Simulation summary

[r2SCAN] O (interstitial) at the Al3Sc/TiN coincidence interface ((111)∥(111), Ti-terminated TiN), area per solute 0.87 nm², supercell with 1:4 surface cells, rotation angle 0°, in-plane strains in TiN of -3.4% and -3.4% (remark: not checked against measurements; an idealized interface, with no sites tried inside the TiN; the conductor would break within itself first): free-surface segregation energy from an interstitial site in bulk Al3Sc (negative if bound) (solute on the TiN fracture surface) = -2.45 eV